Simulation summary

| Formula | Symmetry | Functional | Bulk modulus [GPa] |
|---|---|---|---|
| Y2MgZn | P4/mmm | DFT-r2SCAN | 52 |
| orthorhombic La6GeSb2 | Amm2 | r2SCAN+rVV10 | 50 |